PBEsol ΔSCF on r2SCAN+rVV10 geometries gives an O atom (in HOZn; bonded to H and Zn, and to Zn of the surface) of the adsorbed product of the step O-ZnEt* + H2O → O-Zn(OH)* + C2H6 (earlier: ZnEt2 binds at O-H and loses Et as C2H6) on am-InGaZnO4 with a surface OH concentration of 6.9 per nm² (adsorbed at an areal density of 0.86/nm²) (remark: not checked against measurements; one small patch, and a learned potential made the glass; the surface is metastable, as it has a lower form; the product may have lower forms) an E_B(O 1s) − E_B(O 1s of O bonded to 2 H in gas-phase H2O) of -3.17 eV. r2SCAN ΔSCF on r2SCAN+rVV10 geometries gives an O atom (in C2F3O2; bonded to C; accepting an H bond from O) of reacted CF3COOH (split into C2F3O2 (on Al) and H (on O)) on clean α-Al2O3(0001) slab (adsorbed at an areal density of 0.73/nm²) (remark: not checked against measurements; other products may be lower; less sure, as electrons probably drifted into a level that the hole pulls down) an O 1s binding energy minus that of O bonded to C in gaseous CF3COOH of -2.06 eV and a final-state contribution to the O 1s core-level shift relative to O bonded to C in gas-phase CF3COOH of -1.39 eV. HSE06 ΔSCF on r2SCAN geometries gives an O atom (neighbours Ga at 1.86 Å (which has 4 O), Zn at 2.04 Å (5 O), In at 2.18 Å (6 O), In at 2.46 Å (6 O)) in amorphous oxide with a metal composition of In:Ga:Zn = 2:1:1 (defect-free quenched configuration #7) (remark: not checked against measurements; a learned potential made the glass) an E_B(O 1s) − ⟨E_B(O 1s, defect-free film)⟩ of -0.36 eV. r2SCAN ΔSCF on r2SCAN+rVV10 geometries gives an O atom (bonded to C and Si, and to Ru of the surface) of intact adsorbed SiMe3(OEt) on bare (0001)-oriented ruthenium surface (adsorbed at an areal density of 0.99/nm²) (remark: not checked against measurements; at best metastable, as a reacted form is lower) a core-level O 1s binding-energy shift (relative to O bonded to C and Si in gaseous SiMe3(OEt), after adding the adsorbate-free surface's work function) of 0.13 eV, an initial-state part of the O 1s shift (relative to O bonded to C and Si in gaseous SiMe3(OEt), after adding the adsorbate-free surface's work function) of 2.57 eV and a final-state (screening) part of the O 1s shift (relative to O bonded to C and Si in gaseous SiMe3(OEt), after adding the adsorbate-free surface's work function) of -2.44 eV. PBEsol ΔSCF on r2SCAN geometries predicts that Mg on Si's site next to P on Si's site in alpha-quartz SiO2 (P3221) (charge -1, atom: O with 1 P at 1.47 Å and 1 Mg at 1.97 Å, 1.5 Å from the defect) (remark: such values missed their lab check) has an O 1s BE shift vs. pristine crystal of -1.15 eV. r2SCAN ΔSCF gives an oxygen interstitial in bixbyite In2O3 (charge -2, atom: O with 4 In at 2.14 to 2.21 Å and 6 O at 2.56 to 2.61 Å, part of the defect) (remark: such values missed their lab check) an O 1s BE shift vs. pristine crystal of -2.16 eV, an initial-state contribution to the O 1s core-level shift relative to the perfect crystal of -2.24 eV and a final-state relaxation contribution to the O 1s BE shift from the perfect-lattice value of 0.08 eV. LAK ΔSCF on r2SCAN geometries predicts that an O atom (neighbours Ga at 1.84 Å (which has 4 O), In at 2.08 Å (5 O), In at 2.13 Å (5 O); 2.16 Å from the defect) at an O vacancy (charge +2; the missing O was bonded to 4 In; nearest metals In at 2.3 Å, In at 2.3 Å, In at 2.5 Å, In at 3.0 Å and In at 3.2 Å) in amorphous oxide of In and Ga in the atomic ratio 3:1 (remark: not checked against measurements; a learned potential made the glass; includes a lasting rearrangement of the glass; without the cell's charged background, about 0.2 eV higher per unit of positive charge) has an E_B(O 1s) − ⟨E_B(O 1s, defect-free film)⟩ of 0.84 eV. HSE06 ΔSCF on r2SCAN geometries gives Bi on Sn's site in rutile SnO2 (P42/mnm) (charge +1, atom: O with 2 Sn at 2.09 Å and 1 Bi at 2.10 Å, 2.1 Å from the defect) (remark: such values missed their lab check) an O 1s BE shift vs. pristine crystal of 0.62 eV. PBEsol ΔSCF on r2SCAN+rVV10 geometries gives an O atom (in Cl2MoO; bonded to Mo, and to W of the surface) of the adsorbed product of the step MoO2Cl2 → MoOCl2* + O* on bare (110)-oriented tungsten surface (adsorbed at an areal density of 0.88/nm²) (remark: not checked against measurements; the product may have lower forms) a ΔBE(O 1s) vs. O bonded to Mo in MoO2Cl2(g) (adsorbate-free surface work function Φ added) of -3.30 eV. r2SCAN ΔSCF predicts that boron replacing gallium paired with oxygen replacing arsenic in zinc-blende GaAs (F-43m) (charge -1, atom: O with 1 B at 1.31 Å and 1 Ga at 1.97 Å, part of the defect) (remark: such values missed their lab check; one k-point can split like atoms by about 0.3 eV) has an O 1s core-level binding energy shift relative to substitutional O on the As site in charge state +1 of -0.18 eV, an initial-state component of the O 1s XPS chemical shift, referenced to oxygen substituting for arsenic in the +1 charge state of -0.96 eV and a final-state contribution to the O 1s core-level shift relative to O on the As site in charge state +1 of 0.78 eV. PBEsol ΔSCF on HSE06 geometries gives an O atom (bonded to 1 O at 1.42 Å and 2 Hf at 2.03 to 2.16 Å; bonded to the added O; 0.1 Å into the orthorhombic HfO2 from the interface) at interstitial O (charge 0; 1.3 Å into the amorphous SiO2 from the interface) in a stack of orthorhombic HfO2(100)/amorphous SiO2 stack (remark: atoms' shifts narrowly missed their lab check; one small model of the interface; a final state kept from drawing electrons into an empty level) a ΔBE (O 1s, same atom, with defect minus without) of 1.50 eV, an O 1s chemical shift due to initial-state effects, relative to the same atom in the defect-free system of 1.60 eV and a final-state component of the O 1s CLS vs. the same atom in the defect-free cell of -0.10 eV. r2SCAN ΔSCF on r2SCAN+rVV10 geometries gives an O atom (in CH3O; bonded to C, and to 3 Mo of the surface) of reacted SiMe3(OMe) (split into C3H9Si (on O) and CH3O (on Mo)) on Mo(110), with half a layer of O in threefold hollows (2×1) (coverage 0.89 per nm²) (remark: not checked against measurements; other products may be lower) a core-level O 1s binding-energy shift (relative to O bonded to C and Si in gaseous SiMe3(OMe), after adding the adsorbate-free surface's work function) of -0.41 eV, an initial-state part of the O 1s shift (relative to O bonded to C and Si in gaseous SiMe3(OMe), after adding the adsorbate-free surface's work function) of 3.05 eV and a final-state (screening) part of the O 1s shift (relative to O bonded to C and Si in gaseous SiMe3(OMe), after adding the adsorbate-free surface's work function) of -3.46 eV. LAK ΔSCF on r2SCAN geometries predicts that an O atom (of a hydroxyl; neighbours Zn at 2.09 Å (which has 4 O), In at 2.20 Å (5 O), In at 2.33 Å (6 O); H at 0.984 Å; 0.98 Å from the defect) at interstitial H (charge -1; as a hydroxyl; nearest metals Zn at 2.3 Å, Zn at 2.5 Å, In at 2.8 Å, In at 2.8 Å and Zn at 2.9 Å) in amorphous oxide with a metal composition of In:Ga:Zn = 3:1:2 (remark: a learned potential made the glass; it may ionize in a larger cell; metals trap two of the electrons, and in HSE06 such forms are almost never as stable as charge +1; without the cell's charged background, about 0.2 eV higher per unit of positive charge) has an E_B(O 1s) − ⟨E_B(O 1s, defect-free film)⟩ of 2.12 eV. HSE06 ΔSCF on r2SCAN geometries gives an O atom (neighbours Ga at 1.84 Å (which has 4 O), Ga at 1.85 Å (4 O), Zn at 1.97 Å (4 O)) in amorphous In-Ga-Zn oxide (In:Ga:Zn = 1:3:2) (defect-free, quenched sample 2) (remark: not checked against measurements; a learned potential made the glass) an E_B(O 1s) − ⟨E_B(O 1s, defect-free film)⟩ of 0.59 eV. r2SCAN ΔSCF predicts that an O atom (neighbours In at 2.07 Å (which has 5 O), In at 2.12 Å (6 O), In at 2.14 Å (6 O)) in amorphous oxide with a metal composition of In:Ga:Zn = 4:2:3 (defect-free quenched configuration #3) (remark: not checked against measurements; a learned potential made the glass) has an E_B(O 1s) − ⟨E_B(O 1s, defect-free film)⟩ of -0.73 eV. HSE06 ΔSCF gives an O atom (bonded to 1 Hf at 2.00 Å and 3 La at 2.51 to 2.63 Å; 1.3 Å into the amorphous La2O3 from the interface) in a stack of amorphous HfO2 with an amorphous La2O3 overlayer (remark: atoms' shifts narrowly missed their lab check; one small model of the interface) an O 1s binding energy shift relative to the average inside the amorphous La2O3 of 0.69 eV.